First-principles data

Formula	Space group	Case	Method	Result
Ga₂Te₅	#36	temp. 300 K	r²SCAN+rVV10	median speed (heat carriers along the best direction) 1.2 km/s; median lifetime (heat carriers along the best direction) 16 ps
PbCuP₂O₇	#14	temp. 600 K	DFT-r2SCAN	median speed (heat carriers along the worst direction) 1.1 km/s; median lifetime (heat carriers along the worst direction) 3.6 ps
ZnRuO₄	#13	temp. 300 K	DFT-r2SCAN	median speed (heat carriers along the worst direction) 2.0 km/s; median lifetime (heat carriers along the worst direction) 6.9 ps
K₂GeAs₂	#72	temp. 300 K	r²SCAN+rVV10	median speed (heat carriers along the best direction) 2.2 km/s; median lifetime (heat carriers along the best direction) 6.2 ps
Ga₂S₃	#8	temp. 600 K	r²SCAN+rVV10	median speed (heat carriers along the worst direction) 1.5 km/s; median lifetime (heat carriers along the worst direction) 23 ps
Hf₂N₂Se	#164	temp. 600 K	DFT-r2SCAN	median speed (heat carriers along the worst direction) 1.6 km/s; median lifetime (heat carriers along the worst direction) 6.7 ps
Rb₆O₂Se	#157	temp. 300 K	r²SCAN+rVV10	median speed (heat carriers along the best direction) 1.1 km/s; median lifetime (heat carriers along the best direction) 8.4 ps
Ca₃Mg₂Cu₂Sb₄	#164	temp. 300 K	r²SCAN+rVV10	median speed (heat carriers along the worst direction) 1.7 km/s; median lifetime (heat carriers along the worst direction) 14 ps
BaAl₂S₄	#66	temp. 600 K	r²SCAN+rVV10	median speed (heat carriers along the best direction) 2.9 km/s; median lifetime (heat carriers along the best direction) 2.3 ps
AuF2	Immm	at 300 K	r²SCAN+rVV10	median speed (heat carriers along the worst direction) 0.94 km/s; median lifetime (heat carriers along the worst direction) 8.8 ps
KNdGeS₄	#4	temp. 600 K	r²SCAN+rVV10	median speed (heat carriers along the best direction) 1.7 km/s; median lifetime (heat carriers along the best direction) 3.4 ps
YAuTe2	R3m	at 300 K	r²SCAN+rVV10	median speed (heat carriers along the best direction) 1.1 km/s; median lifetime (heat carriers along the best direction) 18 ps
Ba₄Sn₃O₁₀	#139	temp. 300 K	DFT-r2SCAN	median speed (heat carriers along the best direction) 2.4 km/s; median lifetime (heat carriers along the best direction) 7.4 ps
KFeBr₃	#62	temp. 300 K	r²SCAN+U+rVV10	median speed (heat carriers along the best direction) 1.3 km/s; median lifetime (heat carriers along the best direction) 3.4 ps
BiSc₃S₆	#11	temp. 300 K	DFT-r2SCAN	median speed (heat carriers along the worst direction) 1.3 km/s; median lifetime (heat carriers along the worst direction) 8.6 ps
RbNa₅Be₈O₁₁	#2	temp. 300 K	DFT-r2SCAN	median speed (heat carriers along the worst direction) 1.9 km/s; median lifetime (heat carriers along the worst direction) 2.7 ps
SrGeOS	Pbcm	at 300 K	DFT-r2SCAN	median speed (heat carriers along the worst direction) 1.6 km/s; median lifetime (heat carriers along the worst direction) 23 ps
La2Ti2O7	P21	at 300 K	DFT-r2SCAN	median speed (heat carriers along the worst direction) 2.5 km/s; median lifetime (heat carriers along the worst direction) 6.7 ps
Y3ONS2	C2/m	at 300 K	DFT-r2SCAN	median speed (heat carriers along the best direction) 2.2 km/s; median lifetime (heat carriers along the best direction) 14 ps
Y₂CBr₂	#166	temp. 600 K	r²SCAN+rVV10	median speed (heat carriers along the worst direction) 1.6 km/s; median lifetime (heat carriers along the worst direction) 26 ps
RbCoCl₃	#194	temp. 300 K	r²SCAN+U+rVV10	median speed (heat carriers along the best direction) 2.7 km/s; median lifetime (heat carriers along the best direction) 2.0 ps
IrF₄	#43	temp. 300 K	DFT-r2SCAN	median speed (heat carriers along the best direction) 1.8 km/s; median lifetime (heat carriers along the best direction) 16 ps
V₂Se₉	#15	temp. 300 K	r²SCAN+rVV10	median speed (heat carriers along the best direction) 1.6 km/s; median lifetime (heat carriers along the best direction) 9.7 ps
Cs₂ThF₆	#71	temp. 300 K	DFT-r2SCAN	median speed (heat carriers along the best direction) 1.8 km/s; median lifetime (heat carriers along the best direction) 4.6 ps
Ge(PO4)F	Pnma	at 300 K	DFT-r2SCAN	median speed (heat carriers along the worst direction) 2.5 km/s; median lifetime (heat carriers along the worst direction) 16 ps
AuInTe₂	#121	temp. 300 K	r²SCAN+rVV10	median speed (heat carriers along the worst direction) 0.98 km/s; median lifetime (heat carriers along the worst direction) 55 ps
CaCr₂Se₄	#10	temp. 300 K	DFT-r2SCAN	median speed (heat carriers along the best direction) 1.8 km/s; median lifetime (heat carriers along the best direction) 11 ps
Sn2SeS	Pmn21	at 300 K	r²SCAN+rVV10	median speed (heat carriers along the worst direction) 1.4 km/s; median lifetime (heat carriers along the worst direction) 20 ps
SrMnIrO₆	#149	temp. 600 K	r²SCAN+U	median speed (heat carriers along the worst direction) 1.6 km/s; median lifetime (heat carriers along the worst direction) 5.7 ps
NaHoS2	R-3m	at 300 K	DFT-r2SCAN	median speed (heat carriers along the worst direction) 1.9 km/s; median lifetime (heat carriers along the worst direction) 29 ps
Al₄(P₂S₆)₃	#5	temp. 600 K	r²SCAN+rVV10	median speed (heat carriers along the worst direction) 2.2 km/s; median lifetime (heat carriers along the worst direction) 15 ps
ZrCuSiAs-type LaZnAsO	#129	temp. 300 K	DFT-r2SCAN	median speed (heat carriers along the best direction) 1.9 km/s; median lifetime (heat carriers along the best direction) 8.6 ps